Calculated properties

Compound & Space group & Functional & Solar energy absorption of an opaque layer [%] & Luminous transmittance of a 10 nm thick film [%] & Spectral width of the hyperbolic regime [eV] & Average imaginary part of the interband relative permittivity (800–2500 nm) \\
\hline
Sn6TeSe5 & C2/m & r2SCAN+rVV10 & 39 & 9 & 0.00 & 25 \\